V3Ga2Al7 (Fmmm) by DFT (r2SCAN) => volume per atom 14 Å3/atom
Ni3Sn-type Al3La (P6_3/mmc, hexagonal) by anisotropic Eliashberg theory in PBEsol => anisotropic Eliashberg Tc 0.0 K
Pa3Te (Pm-3m) by anisotropic Eliashberg theory in PBEsol => anisotropic Eliashberg Tc 0.0 K
CaO6SrTi2 (Ama2, orthorhombic) by r2SCAN+rVV10 => pressure derivative of the average refractive index (dn/dP) 7.95 10⁻³ per GPa, stress-optical constant C_max 22.4 per TPa, maximum acousto-optic figure of merit M2 for longitudinal waves 55.2 10⁻¹⁵ s³/kg, max. Brillouin FOM (n⁷p²/ρv) 576.7 10⁻⁹ m² s/kg
B3BeKN4 (Pmma, orthorhombic) by DFT (r2SCAN) => mass per unit volume 1.87 g/cm3, E_hull (compound itself excluded from the hull) -6 meV atom⁻¹, atomisation energy per atom 5.95 eV/atom
Mg3Ag12Hg3Ga2 (R32) by DFT (r2SCAN) => formation enthalpy 0.0 eV/atom
Cs2Bi2ZrO6 (R-3m) by DFT (r2SCAN) => volume per atom 21 Å3/atom
AgH2Pd2 (I4/mmm, tetragonal) by DFT (PBEsol) => volume per atom 10 Å3/atom